Calculated properties

SCAN predicts that Mo3Fe3AlGe in Pm (+0.8% biaxial strain in the (010) plane) has a total magnetic moment per atom of 0.87 μB/atom. r2SCAN0 predicts that lead ferrotantalate (Pb2FeTaO6) in No. 225 (under uniaxial strain of +3% in the [111] direction) (remark: not the ground state) has a total magnetic moment per atom of 0.50 μB/atom. LDA predicts that MgCoO2 in No. 156 (remark: not the ground state) has a total magnetic moment per atom of 0.66 μB/atom. PBE+U gives Li4Cu2Mn2O7 in No. 12 a total magnetic moment per atom of 0.50 μB/atom. LDA gives a 2D form of vanadium(IV) telluride (VTe2) a total magnetic moment per atom of 0.00 μB/atom. WC gives Fe3PtNi2 in No. 12 a total magnetic moment per atom of 1.62 μB/atom. GGA-PBE predicts that Ti3VO8 in No. 21 has a total magnetic moment per atom of 0.08 μB/atom. vdW-DF-cx predicts that FeCoB2 in Pmc21 has a total magnetic moment per atom of 0.27 μB/atom. GGA-PBEsol predicts that manganese metatitanate (MnTiO3) in No. 161 (4 GPa) has a total magnetic moment per atom of 0.00 μB/atom. GGA-PBE gives T′-Pr2CuO4 in I4/mmm a total magnetic moment per atom of 0.51 μB/atom. WC predicts that Ti3ReS8 in No. 187 has a total magnetic moment per atom of 0.00 μB/atom. GGA-PBE predicts that Co7Zn5BC2 in No. 51 has a total magnetic moment per atom of 0.03 μB/atom.